Q: What does GAM give for a neutral Cu-on-P antisite in CuZnP2O7 (space group C2) (33-atom cell)?
A: The total spin magnetic moment of the cell is 3 μB and the maximum local spin moment is 0.731 μB.

Task: estimate the r2SCAN+rVV10 result for Ni substituting for Co in V6RhCo (space group Pm-3) (1 in 4).
Answer: energy of substitution -0.05 eV

Q: What does DFT (r2SCAN) give for In3AlTi6Hf6 (space group Fmm2)?
A: The formation energy from the elements is -0.17 eV atom⁻¹.

Task: estimate the DFT (r2SCAN) result for V2TiN(100) surface (space group P4/nmm) (6.0 Å film).
Answer: ⟨d_NN⟩ 2.082 Å, slab thickness d between the centres of the outermost atoms 4.405 Å and shortest interatomic distance 1.850 Å

Task: estimate the DFT (r2SCAN) result for P on the Se site (6-fold site) in Sn2BaRb2Se4 (space group C2/m) (1 in 12).
Answer: lattice constant a 18.55 Å, unit-cell edge length b 4.222 Å, lattice constant c 8.948 Å, average distance from the dopant site to its 2 nearest neighbors 2.564 Å and atomic volume change ΔΩ/Ω_0 -1.495 %

Q: What does HISS give for the (100) surface of B2NP (space group Pmn21) (12.9 Å film) (remark: doubtful: it includes the strain energy of another functional's geometry)?
A: The specific surface energy is -0.05 J/m2.

Task: estimate the DFT (r2SCAN) result for a neutral Cu monovacancy in CuSeO4 (space group C2/c) (36-atom cell).
Answer: total spin magnetic moment of the cell 3 μB and maximum local spin moment 0.682 μB

Q: What does SG4 give for In2Mg2Sr2Ba(11-20) surface (space group R-3m) (10.4 Å film)?
A: The theoretical electronic band gap is 0.00 eV.

Q: What does r2SCAN+SOC give for Y4SiSe3(100) surface (space group I4/mmm) (5.7 Å film) (remark: doubtful: it includes the strain energy of another functional's geometry)?
A: The specific surface energy is 0.66 J/m2.

Task: estimate the SOGGA11 result for Hf3Ge2 (space group P4/mbm).
Answer: average DOS within approximately ±0.4 eV of the Fermi level 0.650 states/eV per atom

Task: estimate the DFT (LDA) result for As substituting for Al in Cu2Sb-type MnAlGe (space group P4/nmm) (1 in 8).
Answer: average DOS within approximately ±0.4 eV of the Fermi level 0.737 states/eV per atom, spin polarisation in the vicinity of the Fermi level -33.04 %, total spin magnetic moment of the cell 14.13 μB and maximum local spin moment 1.814 μB

Q: What does DFT-PBEsol give for a substitutional Al dopant in rhombohedral Bi (space group R-3m) (1 in 32) (remark: doubtful)?
A: The average DOS within approximately ±0.4 eV of the Fermi level is 0.331 states/eV per atom.